DFT results

According to DFT-r2SCAN, a Ga atom (bonded to 4 O; 3.78 Å from the defect) at interstitial H (charge -1; as a hydroxyl; nearest metals In at 2.4 Å, Zn at 2.5 Å, Ga at 2.6 Å, Zn at 2.9 Å and In at 3.0 Å) in InGaZnO4 in the amorphous phase (remark: not checked against measurements; a learned potential made the glass; the structure isn't a minimum in HSE06; it may ionize in a larger cell; metals trap two of the electrons, and in HSE06 such forms are almost never as stable as charge +1; without the cell's charged background, about 0.2 eV higher per unit of positive charge; with the core hole its sign may differ) has an initial-state Ga 1s core-level binding energy shift relative to the Ga average in the defect-free film of 0.11 eV and an initial-state Ga 1s core-level binding energy shift relative to the same atom in the defect-free structure of 0.03 eV.